{"formula": "Fe₂Zn₃", "sg": "P3̄m1, no. 164", "xc": "PBEsol+SOC", "magnetic moment [μB/atom]": 0.8}